Simulation summary

r²SCAN predicts that Sc3Pt2Ag3 (P-62m, No. 189) has a N(E) within ~0.2 eV of EF of 0.667 states/eV per atom.

optPBE-vdW gives a (110)-oriented ScTiCo2 surface (Fm-3m, No. 225) (6.4 Å film) (remark: doubtful) a N(E) within ~0.2 eV of EF of 0.835 states/eV per atom.

r2SCAN+SOC gives a (010)-oriented Sc3Hf2ZrN6 surface (C2/m, No. 12) (9.5 Å film) a N(E) within ~0.2 eV of EF of 0.475 states/eV per atom.

GGA-PBEsol gives a (101)-oriented ZrRh5Al4 surface (P4/mmm, No. 123) (8.7 Å film) a N(E) within ~0.2 eV of EF of 0.441 states/eV per atom.

DFT-LDA predicts that a (11-20)-oriented Sc4InBiN2 surface (P-6m2, No. 187) (6.6 Å film) has a N(E) within ~0.2 eV of EF of 0.773 states/eV per atom.

r²SCAN gives a (010)-oriented Ta3Mo2Rh surface (Cmmm, No. 65) (13.4 Å film) a N(E) within ~0.2 eV of EF of 0.767 states/eV per atom.

r²SCAN gives Y2RhNiAl (Imm2, No. 44) a N(E) within ~0.2 eV of EF of 0.718 states/eV per atom.

r²SCAN gives a slab cut parallel to the (10-10) plane of RuB (about 12 Å thick, with C for the outermost B) a N(E) within ~0.2 eV of EF of 0.323 states/eV per atom.

GGA-PBEsol predicts that a (0001)-oriented AgCu2 surface (P3_112, No. 151) (13.0 Å film) has a N(E) within ~0.2 eV of EF of 0.327 states/eV per atom.

rev-vdW-DF2 predicts that CaMgPt2Al (I-4m2, No. 119) has a N(E) within ~0.2 eV of EF of 0.403 states/eV per atom.

GGA-PBEsol gives a (100)-oriented Y4Al2O surface (I4/mmm, No. 139) (6.8 Å film) a N(E) within ~0.2 eV of EF of 1.015 states/eV per atom.

GGA-PBEsol gives a slab cut parallel to the (110) plane of ScPtAgZn (about 9 Å thick, with Cd for the outermost Ag) (remark: doubtful) a N(E) within ~0.2 eV of EF of 0.626 states/eV per atom.

r²SCAN predicts that ZnGa4Al5 (P2/m, No. 10) has a N(E) within ~0.2 eV of EF of 0.381 states/eV per atom.

GGA-PBEsol gives a (001)-oriented Ca2Pd2In3 surface (C2/m, No. 12) (13.6 Å film) a N(E) within ~0.2 eV of EF of 0.656 states/eV per atom.

HISS predicts that the (110) surface of Sc4NiCu3 (P4/mmm) (4.5 Å film) has a N(E) within ~0.2 eV of EF of 0.636 states/eV per atom.

WC gives a (100)-oriented TaZn8 surface (I4/mmm, No. 139) (4.1 Å film) a N(E) within ~0.2 eV of EF of 0.608 states/eV per atom.

GGA-PBEsol predicts that CeRh2B2C (I4/mmm, No. 139) (remark: doubtful: the average over energy may be far from the value at the Fermi level itself, and can even change the other way) has a N(E) within ~0.2 eV of EF of 0.995 states/eV per atom.

DFT-LDA predicts that a (110)-oriented Pt4Cu surface (I4/m, No. 87) (4.3 Å film) has a N(E) within ~0.2 eV of EF of 1.729 states/eV per atom.

HSE predicts that the (11-20) surface of Au2Cu3InSn6 (R-3) (11.2 Å film) has a N(E) within ~0.2 eV of EF of 0.272 states/eV per atom.

GGA-PBEsol predicts that the (0001) surface of hcp Sn (P63/mmc) (10.6 Å film) has a N(E) within ~0.2 eV of EF of 0.604 states/eV per atom.

optB88-vdW predicts that a (001)-oriented Ca4IrCu surface (C2/c, No. 15) (10.6 Å film) has a N(E) within ~0.2 eV of EF of 0.655 states/eV per atom.

r²SCAN gives Au2In2SnBi (R3m, No. 160) a N(E) within ~0.2 eV of EF of 0.310 states/eV per atom.

r2SCAN+rVV10 predicts that a (110)-oriented ordered Hf0.2Ti0.8C surface (I4/mmm, No. 139) (8.7 Å film) has a N(E) within ~0.2 eV of EF of 0.150 states/eV per atom.

r²SCAN predicts that a (001)-oriented VAl12 surface (Im-3, No. 204) (7.5 Å film) (remark: doubtful) has a N(E) within ~0.2 eV of EF of 0.349 states/eV per atom.